Calculated properties

With DD-RSH-CAM, we obtain for tetragonal KNbO₃ (+1% biaxial strain parallel to (110)) a computed direct band gap of 4.744 eV.

Calculations on Hf₂TiBi [Cmcm, No. 63] with SOGGA11 yield a density of states within about 0.2 eV of the Fermi energy of 1.127 states/eV per atom.

Calculations on ordered Hg₀.₇₅Zn₀.₂₅Te [Amm2, No. 38] with SCAN+rVV10 (remark: doubtful: it includes the strain energy of another functional's geometry) yield a ΔE vs. I4̄2m order of 6.956 meV per atom.

With SOGGA11, we obtain for YC [P6₃/mmc, No. 194] a V/N of 16.7 Å3/atom.

Calculations on PbSnSSe [Pmm2, No. 25] with hybrid DFT (HSE06) yield a computed direct band gap of 1.075 eV.

Calculations on SrBi₂TiO₆ [R3, No. 146] with BEEF-vdW yield a direction-averaged hole mass mh (harmonic mean) of 3.010 m_0 and a median energy of optical transitions of 5.532 eV.

Calculations on BiCrCl₆ [C2, No. 5] (uud state) with HISS yield a net magnetic moment μ of 0.12 Bohr magnetons per atom.

Calculations on Rb₃ScF₆ [Fm3̄m, No. 225] with DFT (r2SCAN) yield a median energy of optical transitions of 16.52 eV.

With DFT (LDA), we obtain for Mn₂FeInN [P4/mmm, No. 123] (remark: doubtful) a V/N of 10.8 Å3/atom.

Calculations on GeZr2C2Sn [I-4m2] with DFT-PBEsol yield a density of states within about 0.2 eV of the Fermi energy of 0.490 states/eV per atom.

Calculations on Mg₂Pb₅S₅Se₂ [Cm, No. 8] with PET-OMat-S (machine-learned potential) (remark: without LO-TO splitting) yield a highest phonon wavenumber at q = 0 (without LO–TO splitting) of 253 1/cm.

Calculations on Bi₂GeN₂O₂ [P3̄m1, No. 164] with HSEsol yield a computed direct band gap of 1.915 eV and a median energy of optical transitions of 5.298 eV.

With DFT-PBEsol, we obtain for Ta₂Re₄W [C2/m, No. 12] a computed band gap Eg of 0.00 eV.

With EV93, we obtain for Mn₂FePd₆ [Fmmm, No. 69] (remark: not the ground state) a net magnetic moment μ of 1.41 Bohr magnetons per atom.

With r2SCAN+rVV10, we obtain for SbBS [R3̄m, No. 166] a density of states within about 0.2 eV of the Fermi energy of 0.132 states/eV per atom, a VRH shear modulus G of 30.14 GPa, a polycrystalline Young's modulus (Hill) of 76.15 GPa, an elastic tensor component C11 of 161.6 GPa, an elastic tensor component C12 of 50.75 GPa and an elastic tensor component C13 of 11.88 GPa.

Calculations on C₆FI₂N₃O₆ [C2, No. 5] (uniaxial strain ε = +1% along [001]) with r2SCAN+D3(BJ) yield a V/N of 16.3 Å3/atom.

With DFT-PBEsol, we obtain for Hf₆CN₂ [P3̄1m, No. 162] (-1.5% equibiaxial strain in (101̄0), other strain components zero) a density of states within about 0.2 eV of the Fermi energy of 0.857 states/eV per atom, a total energy per atom referenced to zero strain of 9.534 meV per atom and a direction-averaged in-plane stress σip (positive for tension) of -6.890 GPa.

With DFT-PBEsol, we obtain for Li₂PbCrO₄ [I4̄2m, No. 121] (remark: doubtful: the cell is unstable against strain in DFT) a VRH shear modulus G of 23.41 GPa, a polycrystalline Young's modulus (Hill) of 64.50 GPa, an elastic tensor component C11 of 157.8 GPa, an elastic tensor component C12 of 66.70 GPa, an elastic tensor component C13 of 66.25 GPa and an elastic tensor component C33 of 99.33 GPa.

Calculations on LaAu₂ [Cmmm, No. 65] with WC yield a computed band gap Eg of 0.00 eV.

Calculations on La₂Ir₃CuGa₄ [P4̄m2, No. 115] (-1% biaxial strain parallel to (110)) with DFT (r2SCAN) yield a V/N of 18.8 Å3/atom.

Calculations on C2H3P5O2 [P212121] with r2SCAN+D3(BJ) yield a computed band gap Eg of 1.18 eV.

Calculations on ordered Ga₀.₅Al₀.₅As [R3m, No. 160] with DFT-PBEsol yield a direction-averaged hole mass mh (harmonic mean) of 0.150 m_0.

With r2SCAN+D4, we obtain for As2S3 [P21/m] (remark: doubtful) an energy at which optical absorption first reaches 10 per micrometre of 1.303 eV, a refractive index n (λ = 589 nm) of 4.101 and an optical constant k at λ = 589 nm of 2.483. In the lab, As2S3 (amorphous, glass) shows a refractive index of 2.46 (at 1150 nm).

Calculations on Ta₂Cr₂AlC₃ [P6₃/mmc, No. 194] (+1% biaxial strain parallel to (0001)) with DFT-PBEsol yield a V/N of 11.4 Å3/atom.